[TPSS] TiSiC2 (R3m, rhombohedral) (remark: doubtful: it includes the strain energy of another functional's geometry): formation energy = -0.17 eV per atom
[PW91] Sc3AlIn2N6 (C2/m) (remark: doubtful: it includes the strain energy of another functional's geometry): formation energy = -0.96 eV per atom
[revPBE] Ta2WN3 (R32, rhombohedral): formation energy = -0.85 eV per atom
[revPBE] Ba2RuNbO6 (Fm-3m, cubic): formation energy = -2.46 eV per atom
[PBEsol+D3(BJ)] Mg3S2Se (Cm, monoclinic) (remark: doubtful: it includes the strain energy of another functional's geometry): formation energy = -1.39 eV per atom
[PBE] RbNa3O2 (P6/mmm, hexagonal): formation energy = -0.91 eV per atom
[PET-OMat-S (machine-learned potential)] Mg2ReB6 (P6/mmm, hexagonal): formation energy = -0.08 eV per atom
[PBEsol] Hf2Ti2VN5 (I4mm, tetragonal): formation energy = -1.77 eV per atom